First-principles data

Compound & Symmetry & Case & Functional & Hydrogen–nitrogen bond distance in the defect center [Å] & d(H···N) from the defect H to the closest acceptor it faces [Å] & Lithium–hydrogen bond distance in the defect center [Å] \\
\hline
wurtzite AlN & P6$_{3}$mc, #186 & Li$_{\mathrm{Al}}$–H$_{\mathrm{i}}$ pair, q = -1, C3v & RPBE at r²SCAN's lattice & 1.017 & 2.534 & 1.742 \\